isolated Nb atom on free-standing monolayer 1H-MoS$_{2}$ containing a tilt grain boundary of misorientation angle 21.8° made of 5- and 7-membered rings with S-S homoelemental bonds, as adsorbed, periodic sheet model with 120 atoms
functional: HSE06+rVV10 on r²SCAN+rVV10 geometries
remark: the cell has a second, opposite boundary
highest filled level relative to the vacuum (on the atom's side): -6.00 eV
lowest empty level relative to the vacuum (on the atom's side): -5.45 eV

one V atom on free-standing monolayer 1H-WS2 with two S vacancies, one in each face and as close as they can be, where it lands, in a periodic sheet of 79 atoms
functional: HSE06+rVV10 on r²SCAN+rVV10 geometries
highest filled level relative to the vacuum (on the atom's side): -5.54 eV
lowest empty level relative to the vacuum (on the atom's side): -3.86 eV

one Ru atom on free-standing monolayer 1H-MoS2 with one Mo vacancy, where it lands, in a periodic sheet of 80 atoms
functional: HSE06+rVV10 on r²SCAN+rVV10 geometries
highest filled level relative to the vacuum (on the atom's side): -5.83 eV
lowest empty level relative to the vacuum (on the atom's side): -5.01 eV

lone strontium atom on a free-standing one-layer 1T-SnS$_{2}$ membrane with one missing S atom in the top face, adsorbed state reached from the upper face, periodic substrate layer of 47 atoms
functional: r²SCAN+rVV10
highest filled level relative to the vacuum (on the atom's side): -5.12 eV
lowest empty level relative to the vacuum (on the atom's side): -4.17 eV

isolated Ir atom on substrate-free 1H-WS$_{2}$ single layer with two side-by-side through-thickness S divacancies, as adsorbed, periodic sheet model with 77 atoms
functional: HSE06+rVV10 on r²SCAN+rVV10 geometries
highest filled level relative to the vacuum (on the atom's side): -5.71 eV
lowest empty level relative to the vacuum (on the atom's side): -4.75 eV

single Ir adatom on free-standing monolayer h-BN with one B monovacancy under 6% biaxial tensile strain, as adsorbed, periodic sheet model with 71 atoms
functional: HSE06+rVV10 on r²SCAN+rVV10 geometries
highest filled level relative to the vacuum (on the atom's side): -5.97 eV
lowest empty level relative to the vacuum (on the atom's side): -2.73 eV

one In atom on free-standing monolayer GaSe with one Se vacancy in the upper face, where it lands from above, in a periodic sheet of 63 atoms
functional: HSE06+rVV10 on r²SCAN+rVV10 geometries
highest filled level relative to the vacuum (on the atom's side): -5.04 eV
lowest empty level relative to the vacuum (on the atom's side): -4.11 eV

one Cs atom on free-standing pristine hexagonal bilayer SiO2, where it lands, in a periodic sheet of 84 atoms
functional: HSE06+rVV10 on r²SCAN+rVV10 geometries
highest filled level relative to the vacuum (on the atom's side): -1.96 eV
lowest empty level relative to the vacuum (on the atom's side): -1.81 eV